r2SCAN+rVV10 predicts that Pd cluster with 4 atoms on a free-standing MoS2 single layer containing V_S at one in 16 top S sites (lowest flat-lying form) (remark: the flat form isn't level) has a shortest Pd-Pd bond length in the cluster of 2.67 Å, a shortest interatomic distance to S in the surface of 2.21 Å, a Bader net charge on the supported cluster (positive = electron-deficient) of 0.11 e, a total Hirshfeld spin moment of the cluster of 0.0 μ_B and a cluster–support adhesion energy, E_adh (gas-phase cluster fixed in the adsorbed geometry as reference, positive for binding) of 7.38 eV.